Calculated properties

formula & symmetry & case & functional & remark & result & experiment \\
\hline
ZnTe & P42/mnm & (100) surface, 11.1 Å film & LDA & - & IP 5.52 eV & ZnTe (cubic): ionisation energy = 5.76 eV (298 K, photoelectric threshold) \\
Ba2HfFeO6 & Fm-3m & Cl substituting for O, 1 in 18 & HSE06 & doubtful: it includes the strain energy of another functional's geometry & substitution energy -0.41 eV & - \\
tetragonal HfCoGe$_2$ & P4/nmm & Ti on the Hf site ($\mathrm{Ti_{Hf}}$), 1 in 8 & PBEsol & - & electronic DOS in a window of about ±0.4 eV centered on the Fermi energy 0.554 states/eV per atom & - \\
monoclinic Mn$_4$PdPtNi$_6$ & C2/m & - & MACE-MPA-0 (machine-learned potential) & - & shear sound speed (polycrystalline) 2.803 km s⁻¹; Debye temperature (elastic) 398.4 K & - \\
tetragonal NiAgCu$_2$ & I4/mmm & (100) slab, 9.3 Å film & WC & - & electronic DOS in a window of about ±0.2 eV centered on the Fermi energy 0.582 states/eV per atom & - \\
rhombohedral Sr$_2$CuO$_2$At & R-3m & Ni on the Cu site ($\mathrm{Ni_{Cu}}$), 1 in 4 & LDA & - & total spin moment m$_s$ of the cell 1 μ_B; largest local magnetic moment (spin contribution) 0.793 μ_B & - \\
triclinic Hf$_2$Zr$_2$C$_3$ & P-1 & neutral C monovacancy ($\mathrm{V_{C}}$) (next to 4 Hf and 2 Zr), 28-atom cell & r2SCAN+rVV10 & - & electronic DOS in a window of about ±0.4 eV centered on the Fermi energy 0.340 states/eV per atom & - \\
tetragonal LaCo$_4$B$_4$ & P4$_2$/n & (001) slab, 3.8 Å film & HSE06 & - & calculated E$_{gap}$ 0.00 eV & - \\
rhombohedral HfTaNb$_2$C$_4$ & R3m & O on the C site ($\mathrm{O_{C}}$) (next to 3 Hf and 3 Nb), 1 in 16 & PBEsol & - & electronic DOS in a window of about ±0.4 eV centered on the Fermi energy 0.290 states/eV per atom & - \\
monoclinic YAg$_7$Al$_5$ & C2 & neutral Ag monovacancy ($\mathrm{V_{Ag}}$) (next to 5 Ag, 5 Al and 2 Y), 26-atom cell, from the pure elements & PBEsol & - & defect formation energy 1.09 eV & - \\
tetragonal ordered InP$_{0.4}$As$_{0.6}$ & I-4m2 & (100) slab, 8.5 Å film & LDA & - & CBM depth below vacuum 4.32 eV & - \\
Bi2Te3-type In2Te3 & R-3m & Cu substituting for In, 1 in 14 & r2SCAN+D3(BJ) & - & substitution energy 1.68 eV & - \\
rhombohedral GeAs$_2$Te$_4$ & R-3m & Bi on the As site ($\mathrm{Bi_{As}}$), 12.5% Bi & HSE06 & - & calculated widest gap in the density of states around E$_F$ 0.522 eV; calculated E$_{LUMO}$ − E$_{HOMO}$ 0.522 eV & - \\
orthorhombic MoCuAl$_2$ & Cmmm & neutral Mo monovacancy ($\mathrm{V_{Mo}}$), 32-atom cell, from the pure elements & LDA & doubtful: it includes the strain energy of another functional's geometry & defect formation energy 1.47 eV & - \\
orthorhombic ZrSnS$_4$ & Pmc2$_1$ & nanosheet, 2 layers & HISS & - & calculated E$_{gap}$ 1.57 eV & - \\
orthorhombic ordered K$_{0.6}$Na$_{0.4}$I & Immm & (010) slab, 10.3 Å film & GAM & - & CBM depth below vacuum 1.95 eV & - \\
trigonal Hf$_5$Si$_3$ & P-31m & Sr on the Hf site ($\mathrm{Sr_{Hf}}$) (15-fold site), 1 in 30 & MACE-MPA-0 (machine-learned potential) & - & substitution energy 2.58 eV & - \\
CdZn3Se4 & Amm2 & Te substituting for Se (next to 2 Cd and 2 Zn), 1 in 16 & PBEsol & - & substitution energy 0.77 eV & - \\
orthorhombic Y$_2$Cu$_4$GaAl$_3$ & C222 & Si on the Al site ($\mathrm{Si_{Al}}$) (4-fold site), 1 in 9 & r2SCAN & - & unit-cell edge length a 5.787 Å; unit cell dimension b 5.833 Å; unit cell dimension c 10.00 Å; average bond length at the dopant site (4 nearest neighbors) 2.375 Å; volume change per atom -0.729 % & - \\
tetragonal ordered Mg$_{0.5}$Zn$_{0.5}$Se & I-42d & - & PET-OMat-S (machine-learned potential) & - & volume 25.3 Å³ per atom & - \\
monoclinic Ag$_5$CuAl$_4$ & Pm & Au on the Ag site ($\mathrm{Au_{Ag}}$) (site 4 of 5), 1 in 20 & PBEsol & - & electronic DOS in a window of about ±0.4 eV centered on the Fermi energy 0.264 states/eV per atom & - \\
SbVS4 & P2/m & sheet, 3 layers & LDA & - & electron work function 5.94 eV & - \\
monoclinic PbSn$_3$S$_4$ & Pm & Cl on the S site ($\mathrm{Cl_{S}}$) (site 3 of 4), 1 in 16 & r2SCAN+SOC & - & calculated widest gap in the density of states around E$_F$ 0.443 eV; calculated E$_{LUMO}$ − E$_{HOMO}$ 0.000 eV & - \\
orthorhombic Mg$_5$MnPt$_6$ & Immm & - & r2SCAN & - & electronic DOS in a window of about ±0.4 eV centered on the Fermi energy 0.230 states/eV per atom; DOS spin polarization near E$_F$ -3.27 %; largest local magnetic moment (spin contribution) 4.211 μ_B & - \\
MoAl4 & P1 & Si substituting for Al (site 2 of 7), 1 in 24 & r2SCAN+SOC & - & electronic DOS in a window of about ±0.4 eV centered on the Fermi energy 0.274 states/eV per atom & - \\
tetragonal NaPoSe$_2$ & I4$_1$/amd & (101) slab, 5.3 Å film & r2SCAN & doubtful & electron work function 4.51 eV & - \\
tetragonal Ta$_2$Co & I4/mcm & Fe on the Co site ($\mathrm{Fe_{Co}}$), 1 in 8 & LDA & doubtful: it includes the strain energy of another functional's geometry & substitution energy 0.33 eV & - \\
rhombohedral InGa$_3$N$_2$As$_2$ & R3m & P on the N site ($\mathrm{P_{N}}$) (next to 3 Ga and 1 In), 1 in 8 & PBEsol & - & calculated E$_{LUMO}$ − E$_{HOMO}$ 0.000 eV & - \\
rhombohedral Au$_2$In$_2$SnBi & R3m & (11-20) slab, 9.3 Å film & PBEsol & - & electronic DOS in a window of about ±0.2 eV centered on the Fermi energy 0.526 states/eV per atom & - \\
tetragonal Al$_2$BP$_2$As & I-4m2 & - & PET-OMAD-S+D3(BJ) (machine-learned potential) & - & volume 17.4 Å³ per atom & - \\
monoclinic HfTeSe$_4$ & C2/m & nanosheet, 3 layers & HSE03+SOC & doubtful & electron effective mass m* 0.15 m_e & - \\
tetragonal Sr$_2$ScIr$_4$Ge$_3$ & P-4m2 & Al on the Ge site ($\mathrm{Al_{Ge}}$) (4-fold site), 1 in 12 & r2SCAN+D3(BJ)-ATM & - & electronic DOS in a window of about ±0.4 eV centered on the Fermi energy 0.379 states/eV per atom & - \\